Task: estimate the vdW-DF-C09 result for the tetragonal lanthanum copper oxyselenide(100) surface in P4/nmm (4.0 Å film).
Answer: electron affinity 3.02 eV

Q: What does LDA give for the (11-20) surface of YCoO3 in R-3c (10.7 Å film)?
A: The electron affinity is 5.49 eV.

Q: What does HSE06@PBE give for the double perovskite LiBa₂ReO₆(110) surface in Fm3̄m (11.4 Å film)?
A: The electron affinity is 3.37 eV.

Q: What does HSE give for the rhombohedral SnGeSeTe(112̄0) surface in R3m (4.2 Å film)?
A: The electron affinity is 3.67 eV.

Task: estimate the r²SCAN result for the (001) surface of GeSiO4 in P21/c (9.4 Å film).
Answer: electron affinity 4.26 eV

Task: estimate the MS2 result for the (11-20) surface of alpha-GeTe in R3m (12.7 Å film).
Answer: electron affinity 4.21 eV
As measured, GeTe (R3m) has an electron affinity of 4.2 eV (2e+20 carriers per cm³, from Al-Al2O3-GeTe junction, tunnelling).

Q: What does PBE+D3 give for the orthorhombic BGaAlP₃(010) surface in Imm2 (3.6 Å film)?
A: The electron affinity is 3.92 eV.

Task: estimate the r²SCAN+D3(BJ) result for the (11-20) surface of NaAuSe in P63/mmc (8.8 Å film).
Answer: electron affinity 3.10 eV

Task: estimate the HSE06@PBE result for a two-dimensional structure of hexagonal bismuth tellurochloride in P6₃mc (3 layers) (remark: doubtful: the step to a band edge, which was taken from another method's bands, may not hold here).
Answer: electron affinity 6.21 eV

Q: What does r²SCAN give for the rhombohedral InGaMgO₄(112̄0) surface in R3m (8.4 Å film)?
A: The electron affinity is 3.93 eV.

Task: estimate the GGA-PBE result for the rhombohedral GaAlPSb(112̄0) surface in R3m (6.2 Å film).
Answer: electron affinity 4.84 eV

Q: What does HSE06@PBE give for a two-dimensional structure of monoclinic Hf₃ZrS₈ in P2/m (1 layer)?
A: The electron affinity is 4.78 eV.